According to r2SCAN, sodium zinc orthosilicate (Na2ZnSiO4) (space group Pc) has an energy separation ΔE to the next valence band of 0.00 eV.